Calculated properties

* IGZO (P2/m, no. 10), Ga-site W, Ga and Zn ordered in rows, charge +3, atom: Ga with 4 O at 1.83 to 1.93 Å, 3.3 Å from the defect: HSE06 ΔSCF on r2SCAN geometries (remark: such values missed their lab check, which had only other elements) binding-energy shift of the Ga 2p photoemission peak from its position in the defect-free material 1.31 eV